First-principles data

Within HSE06, interstitial hydrogen near the Si(001)/SiO₂ interface (model 3) (host a-SiO₂, depth from interface 1: 1.3 Å, bonded neighbors: 1 Si at q = +1, 1 Si at q = -1) (remark: one site in one model; one charge is only metastable; its rebonding leaves an atom further out short of a bond; the H stays a proton, with its electrons on the stack's own atoms; this method missed its lab check) is found to have an ε(+1/0) − E_VBM, Si of 1.45 eV, an E_CBM(Si) − ε(+1/0) of -0.33 eV, a +1/0 trap level above the valence band edge of amorphous SiO₂ of 4.96 eV, a trap level (+1/0) below EC of a-SiO₂ of 2.51 eV, an ε(0/-1) − E_VBM, Si of 1.14 eV and an E_CBM(Si) − ε(0/-1) of -0.01 eV.